Computed values

crystal; case; method; remark; result
(0001) surface of β-Si₃N₄ covered with NH₂ (6.0 nm⁻²) and NH (6.0 nm⁻²); "reaction N-InMe2* + N2H4 → N-InMe(NHNH2)* + CH4 (co-reactant's ligand exchange; following N-H* + InMe3 → N-InMe2* + CH4; the grafted In is bonded to one N and two NH2 of the surface), periodic cell with a 1.50 nm² cross section"; transition-state theory on r²SCAN+rVV10; "this method missed its lab check on barriers; other bonds change too"; "log10 of the rate constant (s⁻¹) for reaction from the adsorbed state at 100 °C -6.0; log10 of the rate constant (s⁻¹) for reaction from the adsorbed state at 200 °C -2.3; log10 of the rate constant (s⁻¹) for reaction from the adsorbed state at 300 °C 0.1; log10 of the rate constant (s⁻¹) for reaction from the adsorbed state at 400 °C 1.9"
Si(100)-(2×1) with 0.5 ML NH₂ and 0.5 ML H (one of each on every dimer, NH₂ all on one side of the row); "band of the skeletal bend at N bonded to two C and Hf (mixed with the skeletal bend at Hf bonded to five N; 3 modes per cell) at the reacting site after the step N-H* + Hf(NEtMe)4 → N-Hf(NEtMe)3* + HNEtMe, lateral cell size 1.2 nm²"; r²SCAN+rVV10; "not checked against measurements; the product may have lower forms"; IR intensity per cell with the field normal to the surface 16 km/mol
a-InGaO (In:Ga = 1:1); "H atom (neighbours Ga at 1.54 Å (which has 3 O); nearest O at 2.45 and 2.68 Å) at interstitial H (charge -1; as H on metal; nearest metals Ga at 1.5 Å, Ga at 2.6 Å, Ga at 2.9 Å, In at 2.9 Å and Ga at 3.0 Å)"; DFT (r2SCAN); "such values missed their lab check, which had only other elements; a learned potential made the glass; usually not the lowest form at this charge; includes a lasting rearrangement of the glass"; "NQCC C_Q for ²H 0.081 MHz; asymmetry parameter η of the electric field gradient tensor 0.04"
amorphous In-Ga oxide (In:Ga = 2:1); "In atom (neighbours O at 2.12, 2.14, 2.15, 2.20, 2.21 and 2.22 Å; nearest metal Ga at 3.15 Å; 2.69 Å from the defect) at interstitial H (charge +1; as a hydroxyl; nearest metals In at 2.5 Å, In at 2.7 Å, Ga at 2.7 Å, In at 2.7 Å and In at 2.9 Å)"; LAK on r²SCAN geometries; "such values missed their lab check, which had only other elements; a learned potential made the glass; the sign means little, as η is near 1"; "¹¹⁵In C_Q -140 MHz; asymmetry parameter η of the electric field gradient tensor 0.97"